crystal & theory & VBO (ScNbO$_{4}$ − GaSb) [eV] & CBO (ScNbO$_{4}$ − GaSb) [eV] \\
\hline
ScNbO$_{4}$(110) grown on GaSb(110) & r²SCAN+rVV10 with HSE06 band edges & -4.29 & 0.235 \\